crystal  space group  theory  magnetic moment [μ_B/atom]
Na2CuBe3As3  Imm2  r²SCAN+rVV10  0.00